{"compound": "Zr2HfC2N", "space_group": "P-3m1", "method": "r2SCAN meta-GGA", "density of states N(E) averaged over approximately E_F ± 0.2 eV [states/eV per atom]": 0.164, "isotropically averaged Drude plasma energy [eV]": 5.322, "ω_p (basal plane) [eV]": 5.737, "Drude ħω_p (c-axis component) [eV]": 4.375, "directionally averaged resistivity–mean free path product [10⁻¹⁶ Ω m²]": 16.02, "basal-plane resistivity scaling figure of merit (ρ_0λ) [10⁻¹⁶ Ω m²]": 13.80}
{"compound": "SnZrS2Te2", "space_group": "Cm", "method": "SCAN+rVV10", "density of states N(E) averaged over approximately E_F ± 0.2 eV [states/eV per atom]": 0.190}
{"compound": "NdCu2Ge2 (neodymium copper germanide)", "space_group": "I4/mmm", "method": "rMS-RPBEl", "density of states N(E) averaged over approximately E_F ± 0.2 eV [states/eV per atom]": 0.632, "near-E_F spin polarization [%]": 52.78, "largest local magnetic moment (spin contribution) [Bohr magnetons]": 2.853}
{"compound": "VPd2Ag intermetallic", "space_group": "P4/mmm", "method": "r2SCAN+rVV10", "density of states N(E) averaged over approximately E_F ± 0.2 eV [states/eV per atom]": 0.891, "average band velocity magnitude at E_F [10⁵ m/s]": 3.524}
{"compound": "MnPt2 intermetallic", "space_group": "Immm", "system": "cell parameters taken from VPt2", "method": "r2SCAN meta-GGA", "density of states N(E) averaged over approximately E_F ± 0.2 eV [states/eV per atom]": 0.911, "average band velocity magnitude at E_F [10⁵ m/s]": 3.916, "near-E_F spin polarization [%]": 31.69, "largest local magnetic moment (spin contribution) [Bohr magnetons]": 3.977}
{"compound": "Au2HgGeTe4", "space_group": "I-42m", "method": "DFT (PBEsol)", "density of states N(E) averaged over approximately E_F ± 0.2 eV [states/eV per atom]": 0.171, "G_Hill [GPa]": 14.68, "E_VRH [GPa]": 40.31, "C11 [GPa]": 66.32, "C12 [GPa]": 46.81, "C13 [GPa]": 47.73}
{"compound": "Hf2InN (hafnium indium nitride)", "space_group": "P6_3/mmc", "method": "HSE12s+SOC", "density of states N(E) averaged over approximately E_F ± 0.2 eV [states/eV per atom]": 0.330}
{"compound": "MoRu2Ni2", "space_group": "I4mm", "system": "+1.5% shear strain between [001] and [110]", "method": "r2SCAN meta-GGA", "density of states N(E) averaged over approximately E_F ± 0.2 eV [states/eV per atom]": 1.144, "strain energy [meV per atom]": 1.554, "τ_shear [GPa]": 2.600}
{"compound": "LaInGe (lanthanum indium germanide)", "space_group": "C2/m", "method": "HSE03", "density of states N(E) averaged over approximately E_F ± 0.2 eV [states/eV per atom]": 0.293}
{"compound": "Ru2CuAl3", "space_group": "Cmmm", "system": "at 5 GPa", "method": "DFT-LDA", "density of states N(E) averaged over approximately E_F ± 0.2 eV [states/eV per atom]": 0.314}
{"compound": "FeMn3B2 (iron manganese boride)", "space_group": "Fmm2", "system": "+2% (001) biaxial strain, out-of-plane dimension fixed", "method": "DFT-LDA", "density of states N(E) averaged over approximately E_F ± 0.2 eV [states/eV per atom]": 1.098, "strain energy [meV per atom]": 15.39, "direction-averaged in-plane stress σ_ip (positive for tension) [GPa]": 14.25}
{"compound": "ZrCuAl2", "space_group": "P4/mmm", "method": "r2SCAN meta-GGA", "density of states N(E) averaged over approximately E_F ± 0.2 eV [states/eV per atom]": 0.370, "average band velocity magnitude at E_F [10⁵ m/s]": 5.856, "isotropically averaged Drude plasma energy [eV]": 4.853, "ω_p (basal plane) [eV]": 4.586, "Drude ħω_p (c-axis component) [eV]": 5.348, "directionally averaged resistivity–mean free path product [10⁻¹⁶ Ω m²]": 14.38}